PET-OMAD-S+D3(BJ) (machine-learned potential) predicts that triclinic Sb2S7 in P-1 has a shear modulus (Hill average) of 10.58 GPa, a Young's modulus (Hill average) of 27.18 GPa and a Poisson's ratio (Hill average) of 0.285.
MACE-MPA-0 (machine-learned potential) gives Y3Co7Au2 in R-3m a shear modulus (Hill average) of 39.31 GPa, a Young's modulus (Hill average) of 106.4 GPa, an elastic constant C11 of 187.8 GPa, an elastic constant C12 of 100.3 GPa, an elastic constant C13 of 79.75 GPa and an elastic constant C33 of 190.9 GPa.
MACE-MPA-0 (machine-learned potential) gives orthorhombic PtRuW2 in Pmmm a shear modulus (Hill average) of 152.5 GPa, a Young's modulus (Hill average) of 392.4 GPa, a Poisson's ratio (Hill average) of 0.286, a longitudinal speed of sound in a polycrystal of 5.327 km/s, a transverse speed of sound in a polycrystal of 2.915 km/s and an elastic Debye temperature of 389.4 K.
MACE-MPA-0 (machine-learned potential) predicts that orthorhombic V3Mn5 in Cmmm has a shear modulus (Hill average) of 89.70 GPa, a Young's modulus (Hill average) of 233.9 GPa, a Poisson's ratio (Hill average) of 0.303, a longitudinal speed of sound in a polycrystal of 6.500 km/s, a transverse speed of sound in a polycrystal of 3.452 km/s and an elastic Debye temperature of 504.6 K.
GGA-PBEsol gives rhombohedral AlZnSbSe in R3m a shear modulus (Hill average) of 27.23 GPa, a Young's modulus (Hill average) of 70.06 GPa, an elastic constant C11 of 93.76 GPa, an elastic constant C12 of 35.15 GPa, an elastic constant C13 of 31.93 GPa and an elastic constant C33 of 107.3 GPa.
PET-OMat-S (machine-learned potential) gives monoclinic PtRuCa2O6 in C2/m a shear modulus (Hill average) of 67.76 GPa, a Young's modulus (Hill average) of 176.8 GPa, a Poisson's ratio (Hill average) of 0.304, a longitudinal speed of sound in a polycrystal of 5.977 km/s, a transverse speed of sound in a polycrystal of 3.171 km/s and an elastic Debye temperature of 465.6 K.
PET-OMat-S (machine-learned potential) gives orthorhombic CrV2Si6 in C222 a shear modulus (Hill average) of 136.3 GPa, a Young's modulus (Hill average) of 327.2 GPa, a Poisson's ratio (Hill average) of 0.200, a longitudinal speed of sound in a polycrystal of 8.735 km/s, a transverse speed of sound in a polycrystal of 5.348 km/s and an elastic Debye temperature of 757.8 K.
MACE-MPA-0 (machine-learned potential) gives trigonal PtKO6I in P312 a shear modulus (Hill average) of 23.81 GPa, a Young's modulus (Hill average) of 61.17 GPa, an elastic constant C11 of 131.4 GPa, an elastic constant C12 of 52.34 GPa, an elastic constant C13 of 21.25 GPa and an elastic constant C33 of 45.67 GPa.
PET-OMat-S (machine-learned potential) predicts that orthorhombic Co2Ti3Si3 in Cmcm has a shear modulus (Hill average) of 86.89 GPa, a Young's modulus (Hill average) of 221.9 GPa, a Poisson's ratio (Hill average) of 0.277, a longitudinal speed of sound in a polycrystal of 7.314 km/s, a transverse speed of sound in a polycrystal of 4.062 km/s and an elastic Debye temperature of 563.9 K.
PET-OMat-S (machine-learned potential) predicts that cubic GaAl3Ru4Ti4Nb4 in P-43m has a shear modulus (Hill average) of 58.61 GPa, a Young's modulus (Hill average) of 157.4 GPa, an elastic constant C11 of 215.7 GPa, an elastic constant C12 of 142.1 GPa, an elastic constant C44 of 80.05 GPa and a Poisson's ratio (Hill average) of 0.343.
PET-OMat-S (machine-learned potential) gives tetragonal Cd2PbSiBi4 in I-42m a shear modulus (Hill average) of 10.10 GPa, a Young's modulus (Hill average) of 27.40 GPa, an elastic constant C11 of 41.67 GPa, an elastic constant C12 of 27.27 GPa, an elastic constant C13 of 27.92 GPa and an elastic constant C33 of 38.06 GPa.
GGA-PBEsol gives orthorhombic HfAg2Rb2Se4 in C222 (keeping the Rb2Ag2HfS4 lattice) a shear modulus (Hill average) of 17.60 GPa, a Young's modulus (Hill average) of 46.09 GPa, a Poisson's ratio (Hill average) of 0.309, a longitudinal speed of sound in a polycrystal of 3.216 km/s and a transverse speed of sound in a polycrystal of 1.690 km/s.
CHGNet 0.3.0 (machine-learned potential) predicts that rhombohedral TaNi2YO6 in R3 (keeping the ScNi2TaO6 lattice) has a shear modulus (Hill average) of 43.30 GPa, a Young's modulus (Hill average) of 120.5 GPa, an elastic constant C11 of 275.2 GPa, an elastic constant C12 of 203.3 GPa, an elastic constant C13 of 150.5 GPa and an elastic constant C33 of 189.0 GPa.
PET-OMAD-S (machine-learned potential) gives tetragonal Cs2GeI4 in I4/mmm a shear modulus (Hill average) of 5.90 GPa, a Young's modulus (Hill average) of 15.46 GPa, an elastic constant C11 of 34.82 GPa, an elastic constant C12 of 3.39 GPa, an elastic constant C13 of 5.32 GPa and an elastic constant C33 of 25.99 GPa.
MACE-MPA-0 (machine-learned potential) gives Zr12Cu3Ni in I4/mmm a shear modulus (Hill average) of 35.35 GPa, a Young's modulus (Hill average) of 95.07 GPa, an elastic constant C11 of 154.5 GPa, an elastic constant C12 of 59.66 GPa, an elastic constant C13 of 89.38 GPa and an elastic constant C33 of 134.0 GPa.
SevenNet-l3i5 (machine-learned potential) predicts that monoclinic Ga4PbBaO8 in Pm has a shear modulus (Hill average) of 29.42 GPa, a Young's modulus (Hill average) of 76.42 GPa, a Poisson's ratio (Hill average) of 0.299, a longitudinal speed of sound in a polycrystal of 4.326 km/s, a transverse speed of sound in a polycrystal of 2.318 km/s and an elastic Debye temperature of 304.1 K.
r²SCAN predicts that cubic CdAg7 in Fm-3m (remark: doubtful) has a shear modulus (Hill average) of 18.11 GPa, a Young's modulus (Hill average) of 51.22 GPa, an elastic constant C11 of 110.5 GPa, an elastic constant C44 of 30.51 GPa, a Poisson's ratio (Hill average) of 0.414 and a longitudinal speed of sound in a polycrystal of 3.477 km/s.
PET-MAD-S 1.6 (machine-learned potential) gives monoclinic HfAg2Ba2S5 in C2/m a shear modulus (Hill average) of 28.07 GPa, a Young's modulus (Hill average) of 72.94 GPa, a Poisson's ratio (Hill average) of 0.299, a longitudinal speed of sound in a polycrystal of 4.131 km/s, a transverse speed of sound in a polycrystal of 2.211 km/s and an elastic Debye temperature of 254.9 K.
PET-OMat-S (machine-learned potential) gives TaMnIrRh in I-4m2 (remark: doubtful: it relaxed to a cell whose proportions differ from the given one's by over 8%) a shear modulus (Hill average) of 79.42 GPa, a Young's modulus (Hill average) of 210.4 GPa, a Poisson's ratio (Hill average) of 0.325, a longitudinal speed of sound in a polycrystal of 4.569 km/s, a transverse speed of sound in a polycrystal of 2.329 km/s and an elastic Debye temperature of 314.6 K.
MACE-MPA-0 (machine-learned potential) predicts that trigonal MoCsSO6 in P312 has a shear modulus (Hill average) of 15.53 GPa, a Young's modulus (Hill average) of 41.66 GPa, an elastic constant C11 of 128.2 GPa, an elastic constant C12 of 81.10 GPa, an elastic constant C13 of 20.06 GPa and an elastic constant C33 of 29.94 GPa.
GGA-PBEsol gives SrFe2O4 in Imma a shear modulus (Hill average) of 46.12 GPa, a Young's modulus (Hill average) of 123.4 GPa, a largest spin moment on one atom of 3.414 μB, a Poisson's ratio (Hill average) of 0.338, a longitudinal speed of sound in a polycrystal of 6.102 km/s and a transverse speed of sound in a polycrystal of 3.020 km/s.
MACE-MPA-0 (machine-learned potential) gives orthorhombic CoRuIrMgC in Pmmm a shear modulus (Hill average) of 101.5 GPa, a Young's modulus (Hill average) of 262.1 GPa, a Poisson's ratio (Hill average) of 0.292, a longitudinal speed of sound in a polycrystal of 5.770 km/s, a transverse speed of sound in a polycrystal of 3.130 km/s and an elastic Debye temperature of 448.5 K.
MACE-MPA-0 (machine-learned potential) predicts that orthorhombic Al8Cu3Co in C222 has a shear modulus (Hill average) of 40.74 GPa, a Young's modulus (Hill average) of 108.9 GPa, a Poisson's ratio (Hill average) of 0.337, a longitudinal speed of sound in a polycrystal of 6.119 km/s, a transverse speed of sound in a polycrystal of 3.034 km/s and an elastic Debye temperature of 415.3 K.
EAM (force field) predicts that orthorhombic Pt2TiW in Cmmm has a shear modulus (Hill average) of 28.98 GPa, a Young's modulus (Hill average) of 81.96 GPa, a Poisson's ratio (Hill average) of 0.414, a longitudinal speed of sound in a polycrystal of 3.537 km/s, a transverse speed of sound in a polycrystal of 1.355 km/s and an elastic Debye temperature of 180.3 K.